Calculated properties

Calculations on Pr₂Co₆Al₁₉ (space group C2/m) with r2SCAN meta-GGA yield a nearest neighbours (Co–Al) of 2.31 Å and a nearest neighbours (Pr–Al) of 3.05 Å.
Calculations on Rb₂GaTe₃O₁₂ (space group R3̄m) with r2SCAN meta-GGA yield an energy of formation of -1.34 eV/atom.
With r2SCAN shifted to the HSE06 gap, we obtain for Li₂HfTiPt₂Ga₂ (space group P4̄m2) a refractive index at 589 nm (across c) of 5.58 and a refractive index at 589 nm (along c) of 5.34.
With r2SCAN meta-GGA, we obtain for Sc6P2S3 (space group C2/m) an energy of formation of -1.81 eV/atom.
With r2SCAN meta-GGA, we obtain for BaLaIn₂Sn₂ (space group P3̄m1) (remark: metallic, and in good metals electrons carry most of the heat) a bulk over shear modulus of 1.51, a longitudinal sound speed of 3.56 km/s, a transverse sound speed of 2.11 km/s, a mean sound speed of 2.34 km/s, a Debye temperature of 217 K and a minimum lattice thermal conductivity of 0.42 W/(m K).
With r2SCAN+rVV10, we obtain for C₄H₅N₃O₅ (space group P1̄) an electron mass (at 12° from [1−10]) of 3.1 m_e, an electron mass (at 7° from [110]) of 7.0 m_e and an electron mass (at 4° from the normal to the ab plane) of 34 m_e.
Calculations on Ac₂ZnCrO₆ (space group P4/mmm) with r2SCAN+U yield an electron density of states mass of 4.7 m_e, an effective density of conduction states at 300 K of 2.6e+20 per cm³, a distance to the next conduction band of its spin of 1.37 eV, a hole mass of 0.97 m_e, a hole density of states mass of 1.5 m_e and an effective density of valence states at 300 K of 4.8e+19 per cm³.
Calculations on YNi₂Ga₂ (space group I4/mmm) with r2SCAN meta-GGA yield a permittivity at 633 nm (ε1) of -5.2 and a permittivity at 633 nm (ε2) of 12.
With r2SCAN meta-GGA, we obtain for TaW₃Mo₈ (space group Immm) an interband ε2 (0.5 eV) of 33, an interband ε2 (0.75 eV) of 24, an interband ε2 (1 eV) of 23, an interband ε2 (1.25 eV) of 24, an interband ε2 (1.5 eV) of 29 and an interband ε2 (2 eV) of 26.
With r2SCAN+rVV10, we obtain for Cs₆H₅Br (space group C2/m) a mean Bader charge (Cs) of 0.78 e, a mean Bader charge (H) of -0.77 e and a mean Bader charge (Br) of -0.82 e.
With r2SCAN+rVV10, we obtain for MgMo₆Te₆ (space group C2/m) an energy of formation of -0.36 eV/atom.
With r2SCAN meta-GGA, we obtain for Cs₃K₂UO₆ (space group C2/m) a mean Bader basin volume (Cs) of 33.1 Å³, a mean Bader basin volume (K) of 19.9 Å³, a mean Bader basin volume (U) of 14.2 Å³ and a mean Bader basin volume (O) of 16.9 Å³.